* Fe<sub>3</sub>(OH)<sub>9</sub>·H<sub>2</sub>O in P2<sub>1</sub>, #4: r2SCAN+U+rVV10 D<sub>calc</sub> 3.01 g/cm3
* Nb<sub>6</sub>C in P2<sub>1</sub>/m, #11, no spin: DFT (r2SCAN) D<sub>calc</sub> 8.34 g/cm3, cohesive energy E<sub>c</sub> 6.80 eV per atom, DOS at E<sub>F</sub> 1.037 per eV per atom
* Ba<sub>3</sub>SrLa<sub>4</sub>V<sub>8</sub>O<sub>24</sub> in P4/mmm, #123: DFT (r2SCAN) modulus of elasticity in shear 106 GPa, Young's modulus 266 GPa
* Mg<sub>2</sub>TiO<sub>3</sub> in Immm, #71: r2SCAN+U net magnetization 0.00 μB per atom
* La<sub>2</sub>SbO<sub>5</sub> in P-1, #2: r2SCAN+rVV10 mean atomic volume 15.8 Å³/atom
* LaCmAu<sub>2</sub> in P2<sub>1</sub>/m, #11: DFT (r2SCAN) D<sub>calc</sub> 12.25 g/cm3, formation energy ΔE<sub>cp</sub> relative to the most competing phases 5 meV per atom, cohesive energy E<sub>c</sub> 4.50 eV per atom, DOS at E<sub>F</sub> 0.60 per eV per atom
* Li<sub>4</sub>O<sub>3</sub> in R3m, #160: DFT (r2SCAN) ΔE<sub>f</sub> -1.70 eV per atom
* ThScPt<sub>2</sub> (331) surface in Fm-3m, #225: DFT (r2SCAN) (remark: perhaps lowered by a distortion) specific surface energy 0.99 J m⁻²
* Bi2Sb2Se3 in R-3m: r2SCAN+D4 ΔE<sub>f</sub> -0.30 eV per atom
* Fe<sub>3</sub>Co<sub>3</sub>Zn<sub>2</sub> in Amm2, #38: DFT (r2SCAN) D<sub>calc</sub> 8.37 g/cm3, cohesive energy E<sub>c</sub> 3.97 eV per atom, DOS at E<sub>F</sub> 0.404 per eV per atom
* BiScSnO<sub>5</sub> in Pnma, #62: r2SCAN+rVV10 ΔE<sub>f</sub> -2.25 eV per atom
* YScZrO<sub>5</sub> in P1, #1: DFT (r2SCAN) ΔE<sub>f</sub> -3.82 eV per atom
* Sr<sub>2</sub>NbMoO<sub>6</sub> in P4/mcc, #124: DFT (r2SCAN) mean atomic volume 12.9 Å³/atom
* Ta<sub>3</sub>O<sub>4</sub>N in P321, #150: DFT (r2SCAN) D<sub>calc</sub> 10.87 g/cm3, formation energy ΔE<sub>cp</sub> relative to the most competing phases 53 meV per atom, cohesive energy E<sub>c</sub> 7.47 eV per atom, DOS at E<sub>F</sub> 0.01 per eV per atom
* K<sub>2</sub>CuO<sub>2</sub> in Immm, #71: hybrid DFT (HSE06) largest site-resolved magnetic moment 0.66 μB, saturation magnetization 0.00 T, ferromagnetic stabilization energy relative to the lowest competing magnetic order -3 meV per magnetic atom
* LuOsPd in P63/mmc: DFT (r2SCAN) D<sub>calc</sub> 15.13 g/cm3, formation energy ΔE<sub>cp</sub> relative to the most competing phases 385 meV per atom, cohesive energy E<sub>c</sub> 5.81 eV per atom, DOS at E<sub>F</sub> 0.66 per eV per atom
* Sc2SiSe5 in C2/m: r2SCAN+rVV10 net magnetization 0.00 μB per atom
* Zn2InAsN4 in Pc: DFT (r2SCAN) D<sub>calc</sub> 6.31 g/cm3, formation energy ΔE<sub>cp</sub> relative to the most competing phases 9 meV per atom, cohesive energy E<sub>c</sub> 3.54 eV per atom
* W2Mo2Fe3 in P6/mmm: DFT (r2SCAN) mean atomic volume 13.7 Å³/atom
* ZrSnSiO<sub>6</sub> in C2/m, #12: r2SCAN+rVV10 theoretical smallest direct band-gap energy E<sub>g</sub>,dir 3.81 eV
* B<sub>7</sub>Se<sub>3</sub> (001) surface in C2/m, #12: r2SCAN+rVV10 specific surface energy 0.13 J m⁻²
* ZrCo<sub>3</sub>Ge<sub>3</sub> in P2<sub>1</sub>/m, #11: DFT (r2SCAN) ΔE<sub>f</sub> -0.15 eV per atom
* BaY<sub>2</sub>MnHPO<sub>2</sub>F<sub>2</sub> in R3m, #160: hybrid DFT (HSE06) theoretical smallest direct band-gap energy E<sub>g</sub>,dir 2.61 eV
* Ca<sub>2</sub>Mg<sub>4</sub>NiSe<sub>7</sub> in R-3m, #166: DFT (r2SCAN) spin-spiral energy gain over the lowest collinear state 0.8 meV per magnetic atom, spin-spiral twist rate q 232 ° per nm, spin-spiral period 15 angstrom, angular deviation δθ from collinearity for the nearest twisted spin pair in the magnetic spiral 79 °